Computed values

Formula	Symmetry	experiment	Functional	Remark	Heat of formation [eV/atom]
Au3Mo4O12	Im-3, #204	-	DFT-PBEsol	-	-1.3
BiNbO6Pb2	C2/m, #12	-	DFT (r2SCAN)	doubtful: it includes the strain energy of another functional's geometry	-1.9
Pd2AgAuZn	Cmcm	-	AM05	doubtful: it includes the strain energy of another functional's geometry	-0.3
PbBi2S4	R-3m	-	DFT (r2SCAN)	doubtful: it includes the strain energy of another functional's geometry	-0.5
PbPt2Sn	Fdd2, #43	-	DFT-PBEsol	-	-0.4
PbSn3	I-42d, #122	-	DFT (r2SCAN)	-	0.1
Fe4GaSc5	P4/mmm, #123	-	DFT (r2SCAN)	-	-0.1
Ca3ZnO4	Amm2	-	DFT-PBEsol	doubtful: two programs disagree under PBEsol	-2.5
AgI5In4	R-3m, #166	-	DFT-PBEsol	-	-0.5
rock-salt tin monoselenide	Fm-3m, #225	SnSe (Pnma): formation enthalpy = -21.5 kcal/mol (298 K)	TM	-	-0.5
Y3PtCd2	P-3m1	-	DFT (r2SCAN)	-	-0.7
In5IrYb	P4/mmm, #123	-	r2SCAN-L	-	-0.4
AuIn	P2_1/m, #11	AuIn (phase not stated): formation enthalpy = -10.8 kcal/mol (298.15 K)	MACE-MPA-0 (machine-learned potential)	-	-0.2
AsCuSr	P6_3/mmc, #194	-	DFT-PBEsol	-	-0.8
Sn3Bi2Se6	P-31m	-	hybrid DFT (HSE06)	doubtful: it includes the strain energy of another functional's geometry	-0.3
ordered In0.8Al0.2As0.2Sb0.8	R3m, #160	-	DFT (r2SCAN)	-	-0.2